Simulation summary

Task: estimate the r²SCAN result for the hcp Ru(0001) / 4 atomic planes of bcc Nb(110) / hcp Ru(0001) junction (listed from the bottom up, matched at 11:9:11 surface cells, strained by up to 0.2%, each crystal's close-packed rows turned from the last one's by 5° then 5°) (remark: an idealized interface).
Answer: net Bader charge per area of the lower Ru -4.9 e/nm², net Bader charge per area of the Nb 9.7 e/nm² and net Bader charge per area of the upper Ru -4.9 e/nm²